DFT results

HSE06 run on RbCrSe2 (No. 166) finished: calculated largest spacing between adjacent energy levels near the Fermi level = 1.615 eV, calculated electronic gap between occupied and empty levels = 1.615 eV, largest single-site spin moment (m_max) = 3.233 Bohr magnetons
r2SCAN run on In6AlP7 (No. 160), lead at the indium position (site 2 of 6), 1 out of 18 finished: calculated largest spacing between adjacent energy levels near the Fermi level = 0.672 eV, calculated electronic gap between occupied and empty levels = 0.000 eV